Calculated properties

We ran r²SCAN+rVV10 on BiZn2RhO5 (space group Pmmm) and found that its density is 7.84 g/cm^3, its formation energy ΔEcp relative to the most competing phases is 139 meV per atom, its cohesive energy is 4.14 eV per atom and its total density of states (TDOS) at EF is 0.11 per eV per atom.

We ran r²SCAN on MnFeGe2 (space group Pmn21) and found that its density is 7.33 g/cm^3, its cohesive energy is 3.92 eV per atom and its total density of states (TDOS) at EF is 0.427 per eV per atom.

We ran r²SCAN+rVV10 on CO2 (space group P42/mnm) and found that its density is 1.81 g/cm^3, its formation energy ΔEcp relative to the most competing phases is 9 meV per atom and its cohesive energy is 5.84 eV per atom. In the lab, CO2 (solid, Pa-3) shows a density of 1.56 g/cm³ (solid).

We ran r²SCAN+rVV10 on Mg6Sb3P (space group Ia-3) and found that its density is 3.32 g/cm^3, its formation energy ΔEcp relative to the most competing phases is 29 meV per atom and its cohesive energy is 2.83 eV per atom.

When Ir2O3F (space group P21) is calculated with r²SCAN, the density is 11.25 g/cm^3, the formation energy ΔEcp relative to the most competing phases is 134 meV per atom, the cohesive energy is 4.86 eV per atom and the total density of states (TDOS) at EF is 0.35 per eV per atom.

We ran r²SCAN on Ba3YInSb4 (space group P21/c) and found that its density is 5.00 g/cm^3, its formation energy ΔEcp relative to the most competing phases is 90 meV per atom and its cohesive energy is 3.63 eV per atom.

We ran r²SCAN on LiMnOs3 (space group P2/c) and found that its density is 14.39 g/cm^3, its formation energy ΔEcp relative to the most competing phases is 63 meV per atom, its cohesive energy is 5.81 eV per atom and its total density of states (TDOS) at EF is 0.46 per eV per atom.

When ScMo2 (space group P4/nmm) is calculated with r²SCAN, the density is 7.23 g/cm^3, the cohesive energy is 5.08 eV per atom and the total density of states (TDOS) at EF is 0.548 per eV per atom.